WC predicts that cubic zirconium nickel germanide ZrNiGe (space group F4̄3m, cubic) (cell parameters taken from TiNiGe) has a magnetic moment of 0.00 μB per atom.
r²SCAN gives rock-salt SnAs (+1% [001] uniaxial strain) a volume of 23.9 Å³ per atom.
r²SCAN predicts that tetragonal W-Mo compound WMo₃ (space group P4/mmm, tetragonal) (remark: doubtful) has a density of states within about 0.2 eV of the Fermi level of 0.453 states/eV per atom and a mean Fermi velocity of 4.978 10⁵ m/s.
LDA gives tetragonal BAl₂P₂As (space group I4̄m2, tetragonal) a theoretical band gap of 0.53 eV.
PBEsol gives fluorite-type NiSi₂ (under an applied pressure of 6 GPa) a lowest optical phonon at the zone centre (negative if imaginary) of 332.3 cm⁻¹, an electron-phonon coupling constant λ of 0.267 and an electrons' mean free path at 300 K of 13.88 nm.
r²SCAN gives ZrTaGe2 (space group R-3m) a lowest optical phonon at the zone centre (negative if imaginary) of 123.6 cm⁻¹.
PET-OMAD-S (machine-learned potential) gives rhombohedral gallium aluminum antimonide GaAlSb₂ (space group R3̄m, rhombohedral) a shear modulus (Hill average) of 18.97 GPa, a Young's modulus (Hill average) of 51.50 GPa, an elastic constant C11 of 85.35 GPa, an elastic constant C12 of 38.84 GPa, an elastic constant C13 of 55.17 GPa and an elastic constant C33 of 71.14 GPa.
r²SCAN predicts that hexagonal Pt-Cu compound PtCu (space group P6̄m2, hexagonal) has a resistivity from phonons at 300 K (in the basal plane) of 3.543 μΩ cm, a resistivity from phonons at 300 K (along c) of 7.524 μΩ cm, an electron-phonon coupling constant λ of 0.190 and an electrons' mean free path at 300 K of 19.96 nm.